{"formula": "Al1 Sc1", "sg": "Pm-3m", "case": "freestanding 2.87 nm (100) film, 17-atomic-layer slab with two Al-terminated surfaces", "xc": "r2SCAN", "remark": "this method missed its lab check on elements' work functions", "Φ [eV]": 3.84}
{"formula": "titanium trialuminide", "sg": "I4/mmm", "case": "suspended 0.75 nm diameter [001]-oriented nanowire, D0₂₂ structure, 24 atoms per repeat, Al18Ti6", "xc": "r2SCAN", "remark": "this method missed its lab check on elements' work functions; partly reconstructed from the ideal cut; magnetic here, unlike the bulk, perhaps spuriously; counted from a Fermi level inside its gap", "Φ [eV]": 3.85}
{"formula": "TiSi2", "sg": "Cmcm", "case": "free-standing 1.07 nm thick (001) film, 6 atomic layers", "xc": "RPBE on rescaled r²SCAN geometries", "remark": "this method missed its lab check on elements' work functions", "Φ [eV]": 4.33}
{"formula": "niobium (110) surface, bare before adsorption, with 13.0 × 10¹⁴ N atoms/cm² adsorbed", "case": "0.92 nm² surface cell", "xc": "rev-vdW-DF2//r²SCAN+rVV10", "remark": "a rebuilt layer, which a real surface needn't reach; r2SCAN+rVV10 missed its lab check on level shifts", "electron work function [eV]": 4.35, "ΔWF vs. unmodified surface [eV]": -0.37}